According to r2SCAN+rVV10 with HSE06 band edges, Cmcm Sr2Ta2O7(010) on P-4m2 AlGaAs2(100) [zincblende (110)] has a valence band offset (Sr2Ta2O7 relative to AlGaAs2) of -4.00 eV and a conduction band offset (Sr2Ta2O7 relative to AlGaAs2) of -1.39 eV.
At the r2SCAN+rVV10 level, B2 LiTl(100) covered by cubic TaN(100) shows a work of separation (WoS) of 1.17 J/m², a shortest interatomic distance across the interface of 2.01 Å and an interfacial contact potential of 0.53 eV.
At the r2SCAN+rVV10 with HSE06 band edges level, hexagonal AlB2(0001) on hexagonal MoSe2(0001) (remark: this method failed a lab check: a barrier's change between two metals on one substrate) shows an Ec − EF at the interface of 1.25 eV and an EF − Ev at the interface of 0.15 eV.
According to r2SCAN+rVV10, I41/amd Sn(100) on Pnma ThS2(100) has a shortest interatomic distance across the interface of 2.71 Å and an interfacial dipole shift of -1.01 eV.
At the r2SCAN with hybrid band edges level, amorphous Nb0.8Ho0.2O2.3 on GaN (remark: a learned potential made the glass; 4f levels left out) shows a valence band offset (GaN relative to Nb0.8Ho0.2O2.3) of 1.103 eV.
At the r2SCAN+rVV10 level, AgMg(110)/Al-ended AlB2(10−14) (remark: this method failed its lab check) shows an interfacial cleavage energy of 2.01 J/m² and a work of adhesion (limited to the metal's work of cohesion) of 2.01 J/m².
At the r2SCAN+rVV10 with HSE06 band edges level, Fm-3m ZrO2(111) on R-3m Ca2Pt3O8(0001) shows a valence band offset (ZrO2 relative to Ca2Pt3O8) of -3.24 eV and a conduction band offset (ZrO2 relative to Ca2Pt3O8) of -1.20 eV.
According to r2SCAN+rVV10, trigonal BaMg2P2(10-11) covered by monoclinic TaAs2(20-1) has a shortest interatomic distance across the interface of 2.62 Å and an interfacial dipole shift of 1.90 eV.
At the r2SCAN with HSE06 band edges level, the Pd/AlGaN2(000-1) interface (remark: this method failed its lab check) shows an Ec − EF at the interface of 1.80 eV and an EF − Ev at the interface of 2.38 eV.
According to r2SCAN+rVV10 with HSE06 band edges, Pm-3n V3Ge(110) on Cmc21 Si2N2O(110) (remark: this method failed a lab check: a barrier's change between two metals on one substrate) has an Ec − EF at the interface of 3.26 eV and an EF − Ev at the interface of 3.39 eV.
At the r2SCAN with hybrid band edges level, Be0.7Si0.3O1.3/monolayer WS2 (remark: a learned potential made the glass; this method failed its lab check) shows a conduction band offset (Be0.7Si0.3O1.3 relative to WS2) of 2.734 eV and a valence band offset (WS2 relative to Be0.7Si0.3O1.3) of 3.732 eV.
At the r2SCAN+rVV10 with HSE06 band edges level, cubic LaB6(111) on monoclinic InGa3N4(010) [wurtzite (11-20)] (remark: this method failed a lab check: a barrier's change between two metals on one substrate) shows an Ec − EF at the interface of -0.01 eV and an EF − Ev at the interface of 2.20 eV.
At the r2SCAN+rVV10 level, rhombohedral CuRhO2(10-11) covered by rhombohedral PdCoO2(01-12) (remark: this method failed a lab check: work of separation) shows a work of separation (WoS) of 1.74 J/m².
According to r2SCAN with HSE06 band edges, HfNi2Si2 on CdZnTe2(001) (remark: this method failed its lab check) has an Ec − EF at the interface of 0.84 eV and an EF − Ev at the interface of 0.64 eV.
At the r2SCAN+rVV10 level, cubic Si(110) covered by B3 AlSb(110) shows a work of separation (WoS) of 1.68 J/m², a shortest interatomic distance across the interface of 2.40 Å and an interfacial dipole shift of -0.66 eV.
According to r2SCAN with HSE06 band edges, the NbPd3/InGaP2(001) interface (remark: this method failed its lab check) has an Ec − EF at the interface of 0.77 eV and an EF − Ev at the interface of 0.96 eV.